DFT results

r2SCAN meta-GGA gives Sb on the Te site (next to 3 Ta) in Hf2 S4 Ta1 Te2 (P3m1, no. 156) (1/8 substitution) (remark: doubtful: it includes the strain energy of another functional's geometry) a substitution energy of 0.82 eV.
DFT-LDA gives S substituting for P in Ga6N3P2As (C222) (1 in 4) (remark: doubtful: it includes the strain energy of another functional's geometry) a substitution energy of -0.06 eV.